{"formula": "Nb2CN", "sg": "P-6m2", "case": "(11-20) surface, 7.5 Å film", "xc": "HSE", "N(E) within ~0.2 eV of E_F [states/eV per atom]": 0.431}
{"formula": "avogadrite (KBF4)", "sg": "Pnma", "case": "(100) surface, 13.0 Å film", "xc": "r²SCAN", "ionization energy [eV]": 8.37}
{"formula": "Lu5Ir2(001) slab", "sg": "C2/c", "case": "10.4 Å thick film", "xc": "HSE", "theoretical bandgap energy [eV]": 0.00}
{"formula": "InAl3B2As6", "sg": "P1", "case": "Ga substituting for Al (site 2 of 3), 1 in 6", "xc": "GW (G0W0 from r2SCAN)", "theoretical maximum bandgap in the neighbourhood of the Fermi energy [eV]": 0.527, "theoretical energy gap between occupied and unoccupied states [eV]": 0.527}
{"formula": "Ag2Cu3Al8(110) slab", "sg": "Cmmm", "case": "6.8 Å thick film", "xc": "HSEsol", "remark": "doubtful", "N(E) within ~0.2 eV of E_F [states/eV per atom]": 0.308}
{"formula": "H2VSeO5", "sg": "P-1", "case": "S-on-O substitution (next to 1 Se and 2 V), 1/20 substitution", "xc": "r2SCAN+D3(BJ)", "energy of substitution [eV]": 2.85}
{"formula": "MgZr3Ir2NiAl2", "sg": "Amm2", "xc": "GGA-PBEsol", "average volume per atom [A^3/atom]": 16.9}
{"formula": "B2 TiRu", "sg": "Pm-3m", "case": "Cd-on-Ti substitution, 1/16 substitution", "xc": "r²SCAN", "N(E) within ~0.4 eV of E_F [states/eV per atom]": 0.268}
{"formula": "LaAl2C2", "sg": "P-3m1", "case": "(10-11) surface, 8.2 Å film", "xc": "GGA-PBEsol", "remark": "doubtful", "workfunction [eV]": 2.49}
{"formula": "Zn6SnO8", "sg": "Fm-3m", "xc": "GGA-PBEsol", "remark": "doubtful", "mean high-frequency relative permittivity": 4.970, "orientationally averaged refractive index in the long-wavelength limit": 2.229}
{"formula": "Ta2MoCo8Ni", "sg": "P3m1", "case": "neutral Ta monovacancy (next to 10 Co, 3 Ni and 3 Ta), 36-atom supercell, referenced to the pure elements", "xc": "r2SCAN+rVV10", "formation energy E_f [eV]": 3.06}
{"formula": "β-mercury sulfide", "case": "Ta-on-Hg substitution, 1/16 substitution", "xc": "SevenNet-0 (machine-learned potential)", "energy of substitution [eV]": -1.94}